crystal	system	theory	remark	result
hydrogen-terminated silicon (110) surface with one H atom on each topmost Si	reaction Si-H* + SnCl4 → Si-Cl* + SnHCl3, 10 Pa gas pressure, 1.25 nm² cell	transition-state theory on r2SCAN+rVV10	this method missed its lab check on sticking probabilities	log10 of the site-normalised net rate (s⁻¹) at 150 °C, parallel reactions not considered -12.7; log10 of the site-normalised net rate (s⁻¹) at 250 °C, parallel reactions not considered -10.3; log10 of the site-normalised net rate (s⁻¹) at 350 °C, parallel reactions not considered -8.6; log10 of the site-normalised net rate (s⁻¹) at 450 °C, parallel reactions not considered -7.4
In + W system (two neutral atoms in free space)	lowest-lying state found, measured from the free-atom dissociation limit	scalar-relativistic LDA	not checked against measurements; lacks spin-orbit coupling, which matters here	E_int at R = 1.8 Å 7.666 eV; E_int at R = 2 Å 2.099 eV; E_int at R = 2.2 Å -0.635 eV; E_int at R = 2.4 Å -2.062 eV; E_int at R = 2.6 Å -2.596 eV
gas-phase dissociation ZrCl2(OMe)⁺ → ZrCl2⁺ + OCH3	-	ωB97M-V//ωB97X-D3(BJ)	not checked against measurements	ΔE_diss(0 K) 5.27 eV
the gas-phase reaction SnF2Cl2 → SnF2Cl + Cl	-	a collision-limit estimate on ωB97M-V//PBE0-D3(BJ)	not checked against measurements	log10 of an upper bound on the high-pressure rate constant in s⁻¹ at 200 °C -21.3; log10 of an upper bound on the high-pressure rate constant in s⁻¹ at 300 °C -14.6; log10 of an upper bound on the high-pressure rate constant in s⁻¹ at 400 °C -9.9
gas-phase ion-pair formation e⁻ + Si(tBu)F2 → SiF2⁻ + tBu⁺ + e⁻	-	CCSD(T)//ωB97X-D3(BJ)	not checked against measurements	thermochemical reaction threshold ΔE(0 K) 7.97 eV
gaseous IrF2Cl2	name: dichlorodifluoroiridium	r2SCAN-D4//ωB97X-D3(BJ)	not checked against measurements; an electronic state is unsure	vertical ionisation energy (VIE) 10.76 eV
gaseous TiCpBr2⁺	singlet, cation of: dibromo(cyclopentadienyl)titanium	ωB97X-D3(BJ)	-	shortest Ti–C bond length (central atom to ligand) 2.275 Å; largest Ti–C separation between centre and ligand 2.306 Å; Ti–Br interatomic distance (central atom to ligand) 2.286 Å; bond angle ∠(Br–Ti–Br) 115 degrees; lowest value of ∠Br–Ti–Cp 122 degrees; widest angle at titanium between bromine and a cyclopentadienyl ring centroid 123 degrees
the reaction Al(acac)(CH3)* → Al(CH3)* + acac* on Al/Co-terminated CoAl(110)	acac: acetylacetonate	optB88-vdW//rev-vdW-DF2	the same calculation in rev-vdW-DF2 missed its lab check; the program warned about an electronic state; the saddle has no imaginary mode on a rigid slab; DFT didn't follow the whole path	activation energy from the adsorbed reactant 0.91 eV